RhFeNb6 [Pm-3], substitutional Ag on the Rh site, sublattice concentration 1/4 | DFT-PBEsol (remark: doubtful: the average over energy may be far from the value at the Fermi level itself, and can even change the other way) | DOS within ~0.4 eV of EF 0.900 states/eV per atom
ZnSrLiF6 [P312], neutral Li self-interstitial, periodic cell with 27 atoms | SOGGA11 | DOS within ~0.4 eV of EF 0.638 states/eV per atom